Computed values

| crystal | system | method | remark | result |
|---|---|---|---|---|
| a-InGaZnO<sub>4</sub> (low density, 5.24 g/cc) | O atom (neighbours Zn at 1.96 Å (which has 4 O), Zn at 2.08 Å (4 O), Zn at 2.11 Å (4 O), In at 2.14 Å (5 O)), melt-quench model no. 4, without defects, 1 eV smearing, energy calibration from the experimental ZnO peak position | r²SCAN with half a core hole | such values missed their lab check; a learned potential made the glass | O K-edge absorption onset at a cross section of 0.25 Mb 531.60 eV; normalized first moment of the O K-edge XAS spectrum over 528–548 eV 538.43 eV; 1st peak energy in O K-XANES (of 2 peaks) 536.1 eV; absorption peak position E<sub>peak</sub> at the O K edge (peak 2 of 2) 543.9 eV |
| amorphous 1:3:6 indium-gallium-zinc oxide | O atom (neighbours Ga at 1.91 Å (which has 4 O), Zn at 1.93 Å (4 O), Zn at 2.01 Å (4 O), Zn at 2.11 Å (4 O)), melt-quench model no. 4, without defects, 1 eV smearing, energy calibration from the experimental ZnO peak position | LAK with a full core hole on r²SCAN geometries | such values missed their lab check; a learned potential made the glass | O K-edge absorption onset at a cross section of 0.25 Mb 532.26 eV; normalized first moment of the O K-edge XAS spectrum over 528–548 eV 538.79 eV; 1st peak energy in O K-XANES (of 3 peaks) 534.3 eV; absorption peak position E<sub>peak</sub> at the O K edge (peak 2 of 3) 538.8 eV; energy position of peak 3 of 3 in the O K-edge absorption spectrum 543.7 eV |